| Formula | Space group | System | Functional | Remark | Result |
|---|---|---|---|---|---|
| monoclinic ZrO2 | P21/c | Cl on O's site next to a vacancy of O, charge +2, spin 1/2, on the O site with 3 Zr at a mean 2.09 Å and the O site with 3 Zr at a mean 2.09 Å, about C1 symmetry, nucleus: Zr with 5 O at 2.02 to 2.14 Å and 1 Cl at 2.43 Å, 3.61 Å from the atom with the most spin | PBEsol on HSE06 geometries | not checked against measurements; the sign means little, as η is near 1 | ⁹¹Zr quadrupole coupling constant CQ 49.8 MHz |
| polar orthorhombic HfO2 | Pca21, no. 29 | tantalum-nitrogen pair (Ta_Hf–N_O), charge +1, spin 1/2, on the O site with 3 Hf at a mean 2.10 Å, about C1 symmetry, nucleus: Ta with 1 N at 2.00 Å and 6 O at 2.02 to 2.15 Å, part of the defect, 2.0 Å from the atom with the most spin | HSE06 hybrid DFT | transition-metal guests' couplings missed their lab check; the PAW potential made test molecules' isotropic parts too large; the electron may be partly the host's own; the isotropic part lacks core polarization; in a test radical the isotropic part was over 25% off the all-electron value | ¹⁸¹Ta hyperfine matrix eigenvalue with the smallest absolute value -76.1 MHz; intermediate-magnitude principal value of the ¹⁸¹Ta hyperfine coupling tensor -82.1 MHz; ¹⁸¹Ta hyperfine tensor principal value of largest magnitude -84.3 MHz |
| abstraction SiCl4(g) + GeH3(g) → SiCl3(g) + GeH3Cl(g) | - | - | CCSD(T)//ωB97X-D3(BJ) | - | ΔH_rxn at 298 K 50.3 kJ mol⁻¹ |
| C interstitial near the Al2O3/4H-SiC(0001) interface | - | 0.5 Å inside the a-Al2O3 layer from interface 2, the (000-1) C face of 4H-SiC, (1 C, 3 Si) bonding in the +2 charge state, (2 Al, 1 C, 1 Si) in the -4 charge state | TASK | one site in one model; includes a wider rearrangement of the stack; its depth differs with its charge; the same calculation in HSE06 missed its lab check | disproportionation energy U_eff for 2 D^q → D^(q+1) + D^(q−1), q = +1 -0.69 eV |
| Si | Fd-3m, no. 227 | S_Si at a 60-degree perfect dislocation, Burgers vector 1/2⟨110⟩, line along ⟨110⟩, glide plane (111), core structure: glide set, with a 5/7 ring and its core atoms paired along the line, one defect per 15.4 Å of line | r2SCAN meta-GGA | this method missed its lab check | binding energy to the dislocation (positive = attractive) at a Fermi level 0.21 eV above the VBM 1.56 eV; binding energy to the dislocation (positive = attractive) at a Fermi level 0.34 eV above the VBM 1.71 eV |
| α-Al2O3 | R-3c, no. 167 | chlorine-carbon pair (Cl_O–C_Al), charge +1, spin 1/2, about C1 symmetry, nucleus: O with 1 C at 1.35 Å and 2 Al at 1.87 to 2.17 Å, 1.35 Å from the atom with the most spin | PBEsol on HSE06 geometries | - | isotropic ¹⁷O HFCC -20.1 MHz; uniaxial hyperfine constant b of the oxygen-17 nucleus (A∥ = a + 2b) -10.2 MHz; ¹⁷O nuclear quadrupole coupling e²Qq/h -8.27 MHz; Voronoi spin population of the atom 0.057 electrons |
| amorphous indium gallium zinc oxide with an atomic ratio of In:Ga:Zn = 2:1:3 | - | O atom (bonded to 2 In and 1 Zn; 2.91 Å from the defect) at interstitial H (charge -1; as H on metal; nearest metals Ga at 1.6 Å, In at 1.9 Å, Zn at 2.7 Å, Zn at 3.0 Å and Ga at 3.2 Å) | r2SCAN meta-GGA | not checked against measurements; a learned potential made the glass; usually not the lowest form at this charge; without the cell's charged background, about 0.2 eV higher per unit of positive charge; with the core hole its sign may differ | O 1s binding energy shift in the initial-state approximation, relative to the O mean in the pristine film -0.66 eV; O 1s BE shift (initial state only, same atom, defective minus pristine) -0.15 eV |
| bixbyite In2O3 | Ia-3, no. 206 | beryllium-on-indium substitution, charge +1, spin 1, on the In site with 6 O at a mean 2.19 Å, about C1 symmetry, nucleus: O with 3 In at 2.14 to 2.27 Å, with the most spin, mean of 2 alike | PBEsol on HSE06 geometries | a lower, rearranged state exists | isotropic ¹⁷O HFCC -12.2 MHz; uniaxial hyperfine constant b of the oxygen-17 nucleus (A∥ = a + 2b) -44.4 MHz; ¹⁷O nuclear quadrupole coupling e²Qq/h -7.10 MHz; Voronoi spin population of the atom 0.608 electrons |
| reaction Ir(MeCp)(cod)* + O* → Ir(cyclo[CCH2CH2CHCHCH2CH2CH])(MeCp)* + OH* on Ir(111) precovered with 5.0 O per nm² | - | 1.61 nm² cell, cod: 1,5-cyclooctadiene | harmonic transition-state theory on optB88-vdW//rev-vdW-DF2 | the same calculation in rev-vdW-DF2 missed its lab check on clean surfaces' barriers; may be too fast, as any rise to the separated fragments isn't counted | log10 k_fwd (s⁻¹ per site, unit coverages) at 200 °C 2.6; log10 k_fwd (s⁻¹ per site, unit coverages) at 300 °C 4.4; log10 k_fwd (s⁻¹ per site, unit coverages) at 400 °C 5.7 |
| α-cristobalite SiO2(101) with 4.9 single silanols per nm² | - | band of the Al-O stretch of OH bonded to Al (mixed with the Si-O stretch of OH bonded to Al and Si; one mode per cell) at the reacting site after the step Al-O-H* + Hf(NMe2)4 → Al-O-Hf(NMe2)3* + HNMe2 (earlier: AlMe3 monomer binds at O-H and loses Me as CH4, then H2O replaces the grafted group's Me with OH, releasing CH4 (twice)), 1.6 nm² cell | r²SCAN+rVV10 | not checked against measurements; the product may have lower forms | surface-normal component of the infrared intensity per cell 47 km/mol |
| CO2* on Si/Ti-terminated Ti5Si3(0001) | - | - | detailed balance with unit sticking on RPBE//rev-vdW-DF2 | the same calculation in rev-vdW-DF2 missed its lab check on binding energies; the program warned about an electronic state | log10 k_des (s⁻¹) at 200 °C 1.1; log10 k_des (s⁻¹) at 300 °C 3.7; log10 k_des (s⁻¹) at 400 °C 5.6 |
| gaseous SiF2(OMe) | - | name: difluoro(methoxo)silicon | binary-encounter-Bethe (BEB) theory on G0W0 levels//ωB97X-D3(BJ) | not checked against measurements | total electron-impact ionization cross section Q_ion(70 eV) 8.96 Å²; total electron-impact ionization cross section Q_ion(100 eV) 9.22 Å²; total electron-impact ionization cross section Q_ion(200 eV) 7.95 Å²; total electron-impact ionization cross section Q_ion(500 eV) 5.00 Å²; total electron-impact ionization cross section Q_ion(1000 eV) 3.11 Å² |